Simulation summary

compound  symmetry  system  theory  lowest zone-center optical phonon frequency (negative if imaginary) [cm⁻¹]
PdNiSi2  Pmm2  -  PET-OMat-S (machine-learned potential)  142.8
TaPd  P4/nmm  uniaxial strain ε = -1.6% along [100]  r2SCAN  131.4
Co2NiAl  P4/mmm  -  BEEF-vdW  177.0
Zn2GeTe4  I-42m  uniaxial [100] strain of +1.5%, laterally clamped  MACE-MPA-0+D3(BJ) (machine-learned potential)  51.18